Calculations on the product complex in the Hf(CH3O)3(SiH3) + SiH3OCH3 silylation channel of the gas-phase Hf(CH3O)4 + Si2H6 reaction (spin multiplicity 1) with r2SCAN-D4//ωB97X-D3(BJ) (remark: not checked against measurements) yield a 298 K enthalpy referenced to the isolated reactants of 9.5 kJ/mol.

With optB88-vdW//r2SCAN+rVV10, we obtain for the reaction MoO2Cl2 → MoO2Cl* + Cl* at a full inhibitor layer of 1,3-dimethylimidazol-2-ylidene (bound by IMe → C5H7N2* + ½ H2; 2.6 per nm²), less one molecule per cell, on bare Mo(110) surface (1.54 nm² supercell) (remark: not checked against measurements; its electronic state is in doubt) a reaction energy with the products still adsorbed, referenced to the separated reactants of -4.24 eV.

With HSE06, we obtain for a vacancy of O next to a vacancy of Ti in anatase TiO2 in I41/amd (charge -1, spin 1/2, about Cs symmetry, nucleus: O with 2 Ti at 1.98 Å, with the most spin) (remark: this charge is never the stable one) a ¹⁷O Fermi contact term of -46.1 MHz, an axial component of the ¹⁷O hyperfine tensor, (A∥ − A_iso)/2 of -129 MHz, an eQV_zz/h at the ¹⁷O nucleus of -15.0 MHz, a η_EFG of 0.34, an atomic spin population (Voronoi partitioning) of 0.893 electrons and a local s-channel spin population (PAW-sphere projection) of 0.012 electrons.

With one-shot HSE06 on r2SCAN+rVV10 orbitals and geometries, we obtain for a free-standing (011) film of 8 cation layers cut from polar orthorhombic (Pca21) ZrO2 (polar axis c, with 4 H2O taken up on each face and 1 × (H⁺ taken off on the positive face and H⁺ added on the negative face) per 38 Å² cell) (remark: not checked against measurements; some molecules are loosely bound and turn easily; sensitive to the arrangement of H; the k-mesh can miss a band edge) an IP of the P+ surface of 7.79 eV, an IP on the negative side of the polarization of 6.86 eV, a χ (P⁺ surface) of 2.14 eV, a depth of the conduction band minimum below the vacuum level of the negative polar face of 1.20 eV and a theoretical electronic band gap (counting any surface states) of 5.7 eV.

Calculations on the gas-phase insertion Si(CH3)3(N(CH3)2) + SiCl2 → CH3N(CH3)Si(CH3)2SiCl2CH3 with transition-state theory with Eckart tunneling on ωB97M-V//ωB97X-D3(BJ) (remark: this method missed its lab check on rates; may be far slower at low pressure) yield a log₁₀[k_∞(100 °C)/(cm³ molec⁻¹ s⁻¹)] of -29.5, a log₁₀[k_∞(200 °C)/(cm³ molec⁻¹ s⁻¹)] of -26.7, a log₁₀[k_∞(300 °C)/(cm³ molec⁻¹ s⁻¹)] of -24.9 and a log₁₀[k_∞(400 °C)/(cm³ molec⁻¹ s⁻¹)] of -23.6.

With HSE06 on r2SCAN+rVV10 geometries, we obtain for a (101) superlattice of rutile TiO2 and SnO2 (1 and 1 cation planes in turn, stress-free, space group Pc) (remark: not checked against measurements) a theoretical electronic band gap of 3.6 eV.

Calculations on the reaction La* + NH3(g) → La(NH3)* at a top La atom (originally bonded to 9 F) on LaF3(0001) surface (1.33 nm² surface cell) with rev-vdW-DF2//r2SCAN+rVV10 (remark: not checked against measurements) yield a ligand-uptake reaction energy of -0.84 eV.

Calculations on the NbSi2(10-12) slab with one Ge atom substituted at the Nb site 1.2 Å below its Si-terminated surface (germanium relaxes away from the ideal site) with r2SCAN+rVV10 on rescaled rev-vdW-DF2 geometries (remark: the same calculation in rev-vdW-DF2 missed its lab check on pure metals) yield a substitutional energy of Ge at the Nb site (μ_Ge and μ_Nb from the pure solids) of 2.47 eV and an impurity segregation energy, E(this site) − E(same site type 4.1 Å deep) of -2.31 eV.

With PBEsol at r2SCAN's lattice, we obtain for N on O's site next to interstitial Li in alpha-quartz SiO2 in P3221 (charge +1, C1 symmetry) a mean separation of the defect's nitrogen atom from 2 neighbouring silicon atoms of 1.721 Å.

With optB88-vdW//rev-vdW-DF2, we obtain for the reaction cyclo[CH2CHCHCHCHCH]* → C6H6* + H* on Si-terminated Mo5Si3(110) (remark: the same calculation in rev-vdW-DF2 missed its lab check) an energy barrier for the surface reaction from the adsorbed initial state of 0.89 eV.

Calculations on the reaction N-H* + HfCp(NMe2)3 → N-Hf(C5H5)(NMe2)2* + HNMe2 (HfCp(NMe2)3 = (cyclopentadienyl)tris(dimethylamido)hafnium) at a full inhibitor layer of CF3COOH (bound by CF3COOH + NH2* → C2O2F3* + NH3; 3.4 per nm²) on a-Si3N4 surface bearing 4.3 NH2 groups and 4.3 NH groups per nm² (1.16 nm² supercell) with HSE06-D3(BJ)//r2SCAN+rVV10 (remark: not checked against measurements; from a constrained structure, not a true saddle; its edge-sharing tetrahedra may be unusually reactive; one patch of a glass that a learned potential made; the slab has a lower form) yield an energy of the transition state with respect to the separated reactants of 2.31 eV, an E_a from the adsorbed state of 2.90 eV and an inhibitor-induced shift in transition-state energy (inhibited minus uninhibited surface, each at its best site) of 2.90 eV.

Calculations on H_{O} in monoclinic HfO2 in P21/c (orientation average for 1×10²⁰ defects per cm³ of charge +1 on 3-coordinated O sites, excluding phonon scattering by free carriers) with r2SCAN + T-matrix and Boltzmann transport (remark: this method missed its lab check on dopants that give free carriers; the host's anharmonic force constants fit less well than usual) yield a κ_lat at room temperature with the defects modeled as pure mass disorder of 13.0 W m-1 K-1.